When an O atom (bonded to 2 In and 1 Ga; 3.16 Å from the defect) at an O vacancy (charge 0; the missing O was bonded to 1 In, 2 Ga and 1 Zn; nearest metals In at 1.6 Å, Ga at 1.7 Å, Ga at 2.3 Å, Zn at 2.8 Å and Ga at 3.4 Å) in amorphous In-Ga-Zn oxide (In:Ga:Zn = 2:3:1) is calculated with r2SCAN (remark: not checked against measurements; a learned potential made the glass; with the core hole its sign may differ), the initial-state ΔBE(O 1s) vs. the O mean in the defect-free film is -0.22 eV and the initial-state O 1s core-level shift (CLS) from the same atom's binding energy in the pristine structure is -0.19 eV.

We ran LAK on r²SCAN geometries on a Zn atom (bonded to 3 O and 1 H; to 4 O without the defect; 1.81 Å from the defect) at an O vacancy holding one H (charge +1; as H on metal; the missing O was bonded to 1 In and 2 Zn; nearest metals Zn at 1.9 Å, Zn at 1.9 Å, In at 2.8 Å, Ga at 3.2 Å and Ga at 3.4 Å) in a-InGaZnO (In:Ga:Zn = 1:1:2) (remark: such values missed their lab check; a learned potential made the glass) and found that its ⁶⁷Zn C_Q is 22.4 MHz.

When a lone Mg ad-atom directly on GaAs(110), with no layer in between is calculated with rev-vdW-DF2 (remark: the same calculation in r2SCAN+rVV10 missed its lab check on barriers), the lowest hopping diffusion barrier is 0.683 eV and the E_a for hopping along the second-fastest diffusion direction is 1.034 eV.

We ran RPBE on r²SCAN geometries on the N knock-on in BN (F-43m) (PKA coordinated by 4 B, 184-atom supercell, 0 K, recoil about 3° off [110] and 33° from the direction to a bonded neighbor, impact parameter 0.1 Å with the N atom 2.5 Å ahead, single trajectory, PKA energy 29.7 eV) (remark: not checked against measurements) and found that its total formation energy of the relaxed residual defects is 14.32 eV.

When an O atom (bonded to 3 Ga at 1.83 to 2.09 Å) in non-crystalline Ga2O3 (sample 8, generated by quenching, no defect introduced) is calculated with HSE06 on r²SCAN geometries (remark: such values missed their lab check; a learned potential made the glass), the ¹⁷O quadrupolar coupling constant C_Q is 6.10 MHz.

When AlH3(N(CH3)3) adsorbed on Al-terminated Al3Ti(110) precovered with 15.0 F per nm² (1.4 nm² surface supercell) is calculated with RPBE//rev-vdW-DF2 (remark: the same calculation in rev-vdW-DF2 missed its lab check on clean surfaces; the surface itself rearranges; the layer rearranges into a lower form than its reference; an adsorbed state may be short-lived; it may split as it lands; may include a further rebuilding of the surface), the E_ads (negative if bound) is -0.21 eV.

When the point defect Au_Hf in HfZrO4 (Pc) (total magnetic moment 1 μB for q = -4 and 0 μB for q = -5, metastable configuration at q = -4) is calculated with HSE06 (remark: one charge is never the lowest (negative U); it has rearranged away from the named sites; an unsure charge correction), the mass-weighted atomic displacement between the relaxed -4 and -5 charge states is 3.88 amu^½ Å and the maximum atomic displacement between charge states -4 and -5 is 0.22 Å.

When the activated complex in the gas-phase abstraction reaction of Ta(CH3)3Cl2 with atomic hydrogen that yields Ta(CH2)(CH3)2Cl2 and H2 (along the doublet reaction coordinate) is calculated with ωB97X-D3(BJ), the absolute value of the imaginary frequency is 1513 1/cm, the sum of Hirshfeld charges on the atoms of the first reactant is 0.00 e and the integrated spin density on the atoms of reactant 1 is 0.55.

We ran r²SCAN on HSE06 geometries on F on O's site next to N on O's site in rutile SnO2 (P42/mnm) (charge +1, spin 1/2, about C2v symmetry, nucleus: Sn with 4 O at 2.01 to 2.05 Å, 1 N at 2.09 Å and 1 F at 2.24 Å, 2.09 Å from the atom with the most spin, mean of 2 alike) and found that its ∫(ρ↑ − ρ↓) dV over the atom's Voronoi cell is -0.008 electrons.

We ran r²SCAN+rVV10//rev-vdW-DF2 on the reaction CH3OH* → CH3* + OH* on Ir(111) precovered with 2.5 Me-amd per nm² (1.61 nm² cell, Me-amd: N,N'-dimethylacetamidinate) (remark: the same calculation in rev-vdW-DF2 missed its lab check on clean surfaces' barriers; a lower path, on which other bonds change too, may exist; it binds differently on the clean surface; the clean surface's cell may differ in width) and found that its transition-state energy relative to that on the clean surface, both referenced to the gas phase is -0.05 eV.

We ran r²SCAN+rVV10 on rescaled r²SCAN geometries on interstitial B in ZrC (Fm-3m) (under 1 bar each of B2H6 and H2, if no compound forms) (remark: not checked against measurements) and found that its log₁₀ c_eq (dissolved B atoms per host atom, T = 100 °C) is -26.9, its log₁₀ c_eq (dissolved B atoms per host atom, T = 400 °C) is -12.4 and its log₁₀ c_eq (dissolved B atoms per host atom, T = 800 °C) is -5.6.

We ran r²SCAN+rVV10 on GaN(0001) with 7.6 × 10¹⁴ HCl/cm² adsorbed on an initial termination of 75% Ga–NH2 and 25% Ga–NH3 (surface unit cell of 1.05 nm²) (remark: a rebuilt layer, which a real surface needn't reach; the polar slab has an unscreened field) and found that its total number of ruptured back bonds in the cell is 9.

When the band of the symmetric Si-O stretch of O bonded to two Si (mixed with the symmetric Si-O stretch of O bonded to C and Si; skeletal bend at Si bonded to four O; one mode per cell) at the reacting site after the step O-H* + Si(nPr)(OMe)3 → O-Si(OMe)3* + C3H8 on hydroxylated α-cristobalite SiO2(101) (single silanols, 4.9 OH/nm²) (1.6 nm² supercell) is calculated with r²SCAN+rVV10 (remark: the product may have lower forms), the mean length of the bonds involved in the stretch is 1.612 Å, the longitudinal interatomic force constant (Cartesian IFC) of the bond is 26.7 eV/Å² and the weight of the assigned motion in the band is 33 %.

When Ru(tmm)(CO) adsorbed on Al/Ru-terminated RuAl(110) (tmm: trimethylenemethane) is calculated with rev-vdW-DF2, the d(C–H) in the adsorbate is 1.15 Å and the d(C–O) in the adsorbate is 1.19 Å.

We ran ωB97M-V/SMD//B3LYP-D4 on HF-induced Si–C bond scission in Si(OH)3–CH3 (low-k OSG cluster model) in water (extra explicit waters: 6, etchant: 1 M, mechanism: associative) (remark: this method missed its lab check) and found that its ΔG_RC relative to isolated reactants (T = 25 °C) is 19.4 kJ mol⁻¹, its ΔG‡(TS1) vs. separated reactants (Si–F formation + H transfer, 25 °C) is 67.4 kJ mol⁻¹, its ΔG of the adduct intermediate with respect to the separate reactants at 25 °C is 31.3 kJ mol⁻¹, its Gibbs free energy change from the separate reactants to transition state 2 (Si–C bond rupture with 3 H transfers) at 25 °C is 164.5 kJ mol⁻¹ and its Gibbs free energy of the product complex relative to the separated reactants at 25 °C is -88.1 kJ mol⁻¹.

We ran r²SCAN+rVV10 on fluorinated anatase TiO2(001), with 4.7 terminal F per nm², after adsorbing 6.2 HF per nm² (1.28 nm² cell) (remark: a rebuilt layer, which a real surface needn't reach) and found that its initial mean Bader charge of surface Ti later bonded to 2 added F is 2.34 e, its post-modification mean Bader charge of surface Ti bound to 2 added F is 2.44 e, its pre-modification average Ti–O back-bond distance (bonds that remain unbroken) at surface Ti sites that bind 2 added F is 1.936 Å and its mean bond distance from surface Ti carrying 2 added F to its back-bonded O neighbors, intact bonds, after modification is 1.934 Å.

We ran HSE06 (partly with r²SCAN force constants) + T-matrix and Boltzmann transport on Cu on Si's site in 3C-SiC (F-43m) (charge -1, 2 unpaired electrons, no free-carrier scattering, 1e20 defects/cm³) (remark: the same calculation in r2SCAN missed its lab check on dopants that give free carriers; leaves out scattering by the defect's spin or reorientation; may not be converged in the phonon mesh; rough, as its electronic state depends on the k-points) and found that its phonon thermal conductivity at room temperature with the defect's mass mismatch but unchanged force constants is 305 W/m-K.

We ran HSE06 on r²SCAN geometries on an O atom (bonded to 1 In, 1 Ga and 1 Zn; 3.03 Å from the defect) at an O vacancy (charge +2; the missing O was bonded to 1 In, 1 Ga and 2 Zn; nearest metals Zn at 2.2 Å, Ga at 2.3 Å, Zn at 2.4 Å, In at 2.6 Å and Zn at 3.4 Å) in amorphous In-Ga-Zn oxide (In:Ga:Zn = 2:1:3) (remark: such values missed their lab check; a learned potential made the glass) and found that its ¹⁷O quadrupolar coupling constant C_Q is 5.09 MHz.

When the point defect Mg_Zr in monoclinic ZrO2 (P21/c) (overall spin moment 1 μB when the defect charge is -1, 0 μB when it is -2) is calculated with r2SCAN (remark: one charge is never the lowest (negative U); such barriers missed their lab check, and real ones can be far lower), the height of the crossing point above the initial-state minimum in the configuration coordinate diagram, electron capture at q = -1 is 1.47 eV.

We ran r²SCAN on HSE06 geometries on an Y_Hf-Li_i pair in monoclinic HfO2 (P21/c) (charge +1, spin 1/2, about C1 symmetry, nucleus: O with 3 Hf at 2.03 to 2.18 Å, 2.75 Å from the atom with the most spin) (remark: a lower, rearranged state exists; the sign means little, as η is near 1) and found that its e²qQ/h for ¹⁷O is -1.54 MHz.

When the aqueous oxidation of the Si-Sb bond of SiH2(OH)-SbH2 (a cluster model of antimony-doped silicon) by H2O2 with HF (cluster + 3 explicit waters, 1 mol dm⁻³ etchant as a preassociated complex, competing non-lowest path, multistep oxidation) is calculated with PBE0-D3(BJ)/SMD//B3LYP-D4 (remark: this method missed its lab check), the Gibbs free energy of activation ΔG‡ at 25 °C for the greatest climb from the reactants or any previously reached minimum is 83.5 kJ mol⁻¹.

When the reaction cyclo[C(CH3)(SiI)CHCHCHCH]* → cyclo[C(CH3)(Si)CHCHCHCH]* + I* on Si-terminated HfSi(210) (axes b < c < a) is calculated with optB88-vdW//rev-vdW-DF2 (remark: not checked against measurements), the surface reaction energy ΔE, each adsorbate in its own cell is 0.21 eV.

When the aqueous cleavage of the Si-O bond of Si(OH)F2-OSiH3 (a cluster model of SiO2) by H3PO4 (4 further explicit waters, etchant at 1 mol/L, associative path) is calculated with ωB97M-V/C-PCM//B3LYP-D4 (remark: this method missed its lab check), the Gibbs free energy of activation ΔG‡ at 25 °C for the greatest climb from the reactants or any previously reached minimum is 49.6 kJ mol⁻¹ and the log10 of the per-bond transition state theory rate in s⁻¹ at 25 °C in 1 M etchant is 4.1.

We ran ωB97M-V//ωB97X-D3(BJ) on the gas-phase conversion of WOCl4 to WOBrCl3 via protonolysis by HBr with release of HCl (remark: this method missed its lab check on transition metals' reaction enthalpies) and found that its ΔH of reaction at 298 K is 1.6 kJ mol⁻¹, its free enthalpy of reaction Δ_rG at 100 °C and 1 bar is -2.2 kJ mol⁻¹, its free enthalpy of reaction Δ_rG at 200 °C and 1 bar is -3.2 kJ mol⁻¹, its free enthalpy of reaction Δ_rG at 300 °C and 1 bar is -4.1 kJ mol⁻¹ and its free enthalpy of reaction Δ_rG at 400 °C and 1 bar is -5.1 kJ mol⁻¹.